Calculated properties

Within DFT-r2SCAN, a sheet of ReSeTe (remark: doubtful) is found to have a work function of 3.66 eV.
3C-SiC [F-43m] (+0.75% uniaxial strain along [110]) was studied in PW91 (remark: doubtful: the result may have an error that comes from the set-up or the analysis), where its electron effective mass equals 0.29 m_e. When unstrained SiC (zincblende, F-43m) is measured, the electron mass is 0.31 m_e.